DFT results

Calculations on ordered W0.5Mo0.5S0.5Se1.5 in Pm (uniaxial strain ε = +0.8% along [010]) with rev-vdW-DF2 yield a hole mass (harmonic mean over directions) of 0.908 m_e, an energy relative to the unstrained cell of 0.662 meV/atom and a uniaxial stress, positive in tension of 1.422 GPa.

Calculations on ordered CrTeCl0.5I0.5 in Pmm2 with HSE06 yield a largest spin moment on one atom of 3.301 μB.

Calculations on CdGa3 in Cmmm with PBEsol (remark: doubtful: it relaxed to a cell whose proportions differ from the given one's by over 8%) yield a density of states within about 0.2 eV of the Fermi level of 0.342 states/eV per atom and a mean Fermi velocity of 12.12 10⁵ m/s.

Calculations on CdAl4SbAs3Se in Pm ((100) biaxial strain, ε = +0.75%) with r2SCAN yield a computed smallest direct gap of 1.269 eV.

Calculations on NbIrCo2 in Amm2 with PET-OMat-S (machine-learned potential) yield a volume of 13.3 Å³/atom.

Calculations on BaYSb in I4/mmm with WC yield a density of states within about 0.2 eV of the Fermi level of 1.310 states/eV per atom.

Calculations on Pb2HgS3 in I4/mmm with r2SCAN yield a volume of 25.5 Å³/atom.

In experiments on In0.5Ga0.5As (alloy), the band gap is 0.8 eV (polycrystal, 100 K, direct, n = 5e16 to 2.5e18 cm-3, photoconductivity). With r²SCAN+D3(BJ), we obtain for ordered In0.5Ga0.5As in Cmmm a computed band gap of 0.00 eV.

Calculations on tetragonal Nb5Ge3 with PET-MAD-S 1.6 (machine-learned potential) yield a volume of 16.8 Å³/atom.

With HSE06, we obtain for Ca2Ni4AgSb3 in P-4m2 a volume of 19.1 Å³/atom.

Calculations on C6Cl2N2S4 in P21/c with HISS yield a computed band gap of 1.48 eV.

With GLLB-SC, we obtain for ordered AlP0.5Sb0.5 in I-42d (uniaxial strain ε = -0.8% along [100]) (remark: doubtful) a mean electron effective mass of 0.37 m_e.

With r2SCAN, we obtain for BaLuP2O8 in P-3m1 ((0001) biaxial strain, ε = +1%) a lattice constant a of 5.410 Å, a lattice constant c of 7.500 Å, a density of 4.386 g/cm³, a mean distance to the nearest neighbour of 1.701 Å, a shortest distance from Lu to its first shell of neighbours of 2.180 Å and a longest distance from Lu to its first shell of neighbours of 2.180 Å.

Calculations on Ti3CoIr2Si3 in P3m1 (on the lattice of Ti3CoNi2Si3) with OFR2 yield a density of states within about 0.2 eV of the Fermi level of 0.745 states/eV per atom.

Calculations on Ga4B3As7 in R3m (-2% biaxial strain in the (0001) plane) with PBEsol (remark: doubtful: the gap is so narrow that the bands may be crossed or inverted) yield a computed band gap of 0.10 eV.

Calculations on ordered GaAsSe1.5Te1.5 in P2/m (uniaxially strained by +1% along [010], zero transverse strain) with HSE06 yield a density of states within about 0.2 eV of the Fermi level of 0.222 states/eV per atom.